amorphous TiO2 surface with an OH density of 4.1 nm⁻², reaction C5H7O2* + H* → Hacac at a full inhibitor layer of acetylacetone (enol) (bound by Hacac + OH* → C5H7O2* + H2O; 2.0 per nm²), supercell area of 1.46 nm²
functional: transition-state theory on rev-vdW-DF2//r2SCAN+rVV10
remark: r2SCAN+rVV10 missed its lab check on layers' densities and losses; one patch of a glass that a learned potential made
Arrhenius desorption energy E_des of the gaseous product, T = 250 °C: 1.14 eV
common logarithm of k_des in s⁻¹ for the volatile product at 250 °C: 7.1

N-site O in TiN(111)/o-phase Hf0.5Zr0.5O2/TiN(111), 3.5 Å deep in the electrode from interface 1, site with 6 Ti nearest neighbours, areal density 6.3×10¹³ cm⁻²
functional: r²SCAN
remark: one site in one model; the oxide holds a little charge at the Fermi level; only its sign was checked against measurements
shift in electron barrier height (positive if the EWF increases): 0.00 eV

a shorted capacitor of wurtzite AlN (0001) between Re(0001) electrodes, 8 cation planes thick, hcp Re strained to fit the film, abrupt single-domain model, at the interface that the polarization points toward
functional: r2SCAN+rVV10
remark: not checked against measurements
distance between the film's outermost cation plane and the first electrode plane: 2.55 Å
first-layer buckling of the electrode: 0.02 Å
QTAIM charge per unit area on the closer half of the electrode: -5.57 e/nm²
average atoms-in-molecules (AIM) charge q(N) of the film's outermost nitrogen: -2.38 e
z(outermost N) − z(outermost cations) in the film (z pointing outward): -0.63 Å

pristine W(110), reaction Zr(NMe2)4 → Zr(NMe2)3* + NMe2* (Zr(NMe2)4 = tetrakis(dimethylamido)zirconium) at a full inhibitor layer of bis(dimethylamino)dimethylsilane (bound by SiMe2(NMe2)2 → SiC4H12N* + C2H6N*; 1.3 per nm²), supercell area of 1.48 nm²
functional: optB88-vdW//r2SCAN+rVV10
remark: not checked against measurements; a product has no bond to the surface, and might desorb; includes a rearrangement of the surface; the inhibitors move aside, over an unknown barrier
ΔE_rxn (separated reactants → adsorbed products): -0.93 eV